We ran DFT-r2SCAN on orthorhombic HfZr2TiO8 (space group No. 44) and found that its formation energy is -3.59 eV atom⁻¹.

When hexagonal TaCuNi (space group No. 194) is calculated with DFT-PBEsol, the electronic density of states near the Fermi level (within about 0.2 eV) is 0.730 states/eV per atom, the directionally averaged bare plasma frequency is 4.982 eV, the basal-plane Drude plasma energy ħω_p is 4.008 eV, the ħω_p,c is 6.506 eV, the orientation-averaged ρλ product is 8.650 10⁻¹⁶ Ω m² and the resistivity–mean free path product in the basal plane is 11.36 10⁻¹⁶ Ω m².

When orthorhombic Al3P2As (space group No. 44) (+0.5% biaxial strain in the (100) plane) is calculated with DFT-PBEsol, the average volume per atom is 21.4 Å^3/atom.

We ran N12-SX on SrMoF6 (space group P312) (+0.8% biaxial strain in the (11-20) plane) and found that its computed energy band gap is 2.21 eV.

We ran DFT-r2SCAN on monoclinic Ga5P2As3 (space group No. 5) and found that its average Ga-site bond length (4 nearest neighbors) is 2.416 Å.

When rhombohedral InGa2B2As5 (space group No. 160) (at 3 GPa) is calculated with PET-OMat-S (machine-learned potential), the average volume per atom is 19.9 Å^3/atom.

We ran DFT-r2SCAN on triclinic CdPb5S2Se4 (space group No. 1) (remark: doubtful: two programs disagree under PBEsol) and found that its ρ_calc is 7.607 g cm⁻³.

We ran DFT-r2SCAN on monoclinic NbTiWSi6 (space group No. 3) and found that its average volume per atom is 13.9 Å^3/atom.

We ran DFT-PBEsol on Ga4B2As3Sb3 (space group P3m1) (+1% biaxial strain in the (0001) plane) and found that its average volume per atom is 22.7 Å^3/atom.

We ran DFT-PBEsol on orthorhombic InAlB2P4 (space group No. 25) and found that its average volume per atom is 16.6 Å^3/atom.

We ran MGGAC on cubic AgInC4N4 (space group No. 215) (at 1.5 GPa) and found that its computed smallest direct gap is 4.506 eV.

When monoclinic InAl2GaAs2Sb2 (space group No. 6) is calculated with DFT-r2SCAN, the average volume per atom is 27.3 Å^3/atom.